Simulation summary

Q: What does HSE06 give for Er on the Ge site in α-GeSe (Pnma)?
A: The distance between Er and its nearest neighbor Se in the +1 charge state is 2.83 Å and the Δr(Er) from the lattice site, q = +1 is 0.58 Å.